Simulation summary

Q: What does HSE06 give for interstitial B in 4H-SiC (space group P63mc) (4H polytype, charge 0, spin 1/2, about Cs symmetry, nucleus: C with 4 Si at 1.84 to 1.91 Å, 2.63 Å from the atom with the most spin, mean of 2 alike) (remark: this charge is never the stable one)?
A: The isotropic ¹³C hyperfine coupling a is 20.2 MHz, the axial ¹³C hyperfine coupling b (A∥ = a + 2b) is 2.81 MHz, the net spin on the atom (in its Voronoi cell) is 0.028 electrons, the net s spin on the atom (in its PAW sphere) is 0.003 electrons and the net p spin on the atom (in its PAW sphere) is 0.013 electrons.